## Pd_Si defect 2.8 Å beneath the Si/Ti-terminated (131) surface of C54 TiSi₂, axes a < b < c
BEEF-vdW on rescaled rev-vdW-DF2 geometries results
remark: the same calculation in rev-vdW-DF2 missed its lab check on pure metals
substitution energy E_sub (Pd on the Si site, elemental solid reference states): 0.84 eV
segregation energy ΔE_seg referenced to a like site 4.6 Å beneath the surface (negative values favour this site): -0.43 eV